Calculated properties

With r2SCAN+rVV10, we obtain for wurtzite GaN alloyed with In at 8.33% of the cation sites ((0001)-oriented film at -2% biaxial strain, single Ga₄₄In₄N₄₈ special quasirandom structure) an effective coordination number of Ga of 4.0, a mean bond length of Ga of 1.929 Å, an effective coordination number of In of 4.0, a mean bond length of In of 2.094 Å, an effective coordination number of N of 3.9 and a mean bond length of N of 1.937 Å.
With LAK on r2SCAN geometries, we obtain for an O atom (bonded to 1 In and 3 Zn; 3.72 Å from the defect) at an O vacancy (charge +2; the missing O was bonded to 1 Ga and 3 Zn; nearest metals Zn at 1.8 Å, Zn at 2.3 Å, Zn at 2.3 Å, Ga at 2.3 Å and Ga at 3.2 Å) in amorphous In-Ga-Zn oxide (In:Ga:Zn = 1:1:4) (remark: such values missed their lab check; a learned potential made the glass; includes a lasting rearrangement of the glass) a quadrupole coupling C_Q of ¹⁷O of 3.92 MHz.
Calculations on wurtzite Al₀.₆₇Sc₀.₃₃N alloyed with B at 8.33% of the cation sites ((0001)-oriented film at +2% biaxial strain, single Al₂₈Sc₁₆B₄N₄₈ special quasirandom structure) with GGA-PBEsol (remark: the same calculation in HSE06 missed its lab check) yield a calculated band gap (counting any defect levels) of 2.12 eV.
Calculations on Mg-substituted polar orthorhombic HfO₂ with Mg on 3.12% of cation sites and 1.56% of the O sites vacant to compensate it (film constrained in plane to the (001) net of the polar phase, biaxially strained by +3%, own lowest-energy orientation, alloy modeled by one Hf₃₁MgO₆₃ SQS) with r2SCAN meta-GGA (remark: not checked against measurements) yield a calculated band gap (counting any defect levels) of 4.38 eV.